Computed values

Compound	Symmetry	Case	Functional	Result
PrCuIn	P-62m	-	phonons alone in r²SCAN, at 300 K	electronic mean free path ℓ at T = 300 K calculated with r²SCAN 4.1 nm
Cs2KSb	No. 194	temperature: 300, bands: hse06, carriers: holes, doping: 19	AMSET without the carriers' screening of phonons (r²SCAN's bands fitted to HSE06's, with spin-orbit coupling)	hole mobility at 300 K (AMSET) 2 cm² V⁻¹ s⁻¹; hole mobility μ_h at 300 K along the second-highest-mobility axis (AMSET) 2 cm² V⁻¹ s⁻¹; ratio of POP to total scattering rate for holes in the pristine crystal at T = 300 K 95 %; hole POP scattering rate at 300 K (undoped crystal) 306.8 per ps; hole mobility at p = 10¹⁹ cm⁻³ and 300 K (AMSET) 2 cm² V⁻¹ s⁻¹; electrical conductivity σ computed with AMSET for 10¹⁹ cm⁻³ hole doping at 300 K 3 S/cm
Ge2SiH2SeCl2	P21/c	-	DFT-r2SCAN	computed Kane parameter E_p for the transition across the lowest direct bandgap 6.89 eV
Br4F10H4Si3Y4	No. 2	-	an independent-particle absorption spectrum (r²SCAN, shifted to HSE06's gap)	computed absorption onset relative to the band gap 0.02 eV; 589 nm birefringence 0.362; real part of the complex refractive index at 589 nm 1.88